Within r²SCAN+rVV10, orthorhombic SnCu2Se2S (space group Cmc21, No. 36) is found to have an elongation of the equilibrium crystal shape of 1.01, a flatness of the Wulff polyhedron of 1.23, a percentage area of the main crystallographic form in the equilibrium habit of 30 %, a surface energy weighted by Wulff facet area fractions of 0.436 J/m², a formation energy of a 5 nm nanoparticle of -0.260 eV per atom and an equilibrium morphology sphericity of 0.89.
tetragonal SnZn2GeAs4 (space group I-4, No. 82) was studied in r²SCAN+rVV10, where its elongation of the equilibrium crystal shape equals 1.04, its flatness of the Wulff polyhedron equals 1, its percentage area of the main crystallographic form in the equilibrium habit equals 30 %, its surface energy weighted by Wulff facet area fractions equals 0.86 J/m², its formation energy of a 5 nm nanoparticle equals -0.069 eV per atom and its equilibrium morphology sphericity equals 0.97.
monoclinic MnZnSb (manganese zinc antimonide) (space group P21/m, No. 11) was studied in r²SCAN, where its elongation of the equilibrium crystal shape equals 1.06, its flatness of the Wulff polyhedron equals 1.38, its percentage area of the main crystallographic form in the equilibrium habit equals 40 %, its surface energy weighted by Wulff facet area fractions equals 0.648 J/m², its formation energy of a 5 nm nanoparticle equals -0.023 eV per atom and its equilibrium morphology sphericity equals 0.89.
tetragonal AuSn3 intermetallic (space group I-42m, No. 121) was studied in r²SCAN+rVV10, where its elongation of the equilibrium crystal shape equals 1, its flatness of the Wulff polyhedron equals 1.06, its percentage area of the main crystallographic form in the equilibrium habit equals 34 %, its surface energy weighted by Wulff facet area fractions equals 0.606 J/m², its formation energy of a 5 nm nanoparticle equals 0.130 eV per atom and its equilibrium morphology sphericity equals 0.97.
Within r²SCAN+rVV10, hexagonal BaCa3 intermetallic (space group P63/mmc, No. 194) is found to have an elongation of the equilibrium crystal shape of 1.03, a flatness of the Wulff polyhedron of 1, a percentage area of the main crystallographic form in the equilibrium habit of 47 %, a surface energy weighted by Wulff facet area fractions of 0.51 J/m², a formation energy of a 5 nm nanoparticle of 0.185 eV per atom and an equilibrium morphology sphericity of 0.96.
Within r²SCAN, rhombohedral In6IrO12 (indium iridium oxide) (space group R-3, No. 148) is found to have an elongation of the equilibrium crystal shape of 1, a flatness of the Wulff polyhedron of 1.28, a percentage area of the main crystallographic form in the equilibrium habit of 59 %, a surface energy weighted by Wulff facet area fractions of 0.979 J/m², a formation energy of a 5 nm nanoparticle of -1.488 eV per atom and an equilibrium morphology sphericity of 0.87.
Within r²SCAN, monoclinic Th5SiSe5 (space group C2/m, No. 12) is found to have an elongation of the equilibrium crystal shape of 1.1, a flatness of the Wulff polyhedron of 1.103, a percentage area of the main crystallographic form in the equilibrium habit of 29 %, a surface energy weighted by Wulff facet area fractions of 0.75 J/m², a formation energy of a 5 nm nanoparticle of -1.499 eV per atom and an equilibrium morphology sphericity of 0.85.
monoclinic Y5Ga3 intermetallic (space group C2/c, No. 15) was studied in r²SCAN, where its elongation of the equilibrium crystal shape equals 1.01, its flatness of the Wulff polyhedron equals 1.11, its percentage area of the main crystallographic form in the equilibrium habit equals 15 %, its surface energy weighted by Wulff facet area fractions equals 1.20 J/m², its formation energy of a 5 nm nanoparticle equals -0.352 eV per atom and its equilibrium morphology sphericity equals 0.97.
CuAu-ordered Ga2AsP was studied in r²SCAN+rVV10, where its elongation of the equilibrium crystal shape equals 1.01, its flatness of the Wulff polyhedron equals 1, its percentage area of the main crystallographic form in the equilibrium habit equals 65 %, its surface energy weighted by Wulff facet area fractions equals 0.96 J/m², its formation energy of a 5 nm nanoparticle equals -0.304 eV per atom and its equilibrium morphology sphericity equals 0.92.
Within r²SCAN+rVV10, YNbGe (space group P4/nmm) is found to have an elongation of the equilibrium crystal shape of 1, a flatness of the Wulff polyhedron of 1.55, a percentage area of the main crystallographic form in the equilibrium habit of 33 %, a surface energy weighted by Wulff facet area fractions of 1.665 J/m², a formation energy of a 5 nm nanoparticle of -0.482 eV per atom and an equilibrium morphology sphericity of 0.91.
Within r²SCAN, tetragonal NdScGe (neodymium scandium germanide) (space group I4/mmm, No. 139) is found to have an elongation of the equilibrium crystal shape of 1, a flatness of the Wulff polyhedron of 1.418, a percentage area of the main crystallographic form in the equilibrium habit of 46 %, a surface energy weighted by Wulff facet area fractions of 1.04 J/m², a formation energy of a 5 nm nanoparticle of -0.622 eV per atom and an equilibrium morphology sphericity of 0.90.
Li3Au (space group Fm-3m) was studied in r²SCAN+rVV10 (remark: with most of the surface rearranged), where its elongation of the equilibrium crystal shape equals 1, its flatness of the Wulff polyhedron equals 1, its surface energy weighted by Wulff facet area fractions equals 0.759 J/m², its formation energy of a 5 nm nanoparticle equals -0.265 eV per atom and its equilibrium morphology sphericity equals 0.98.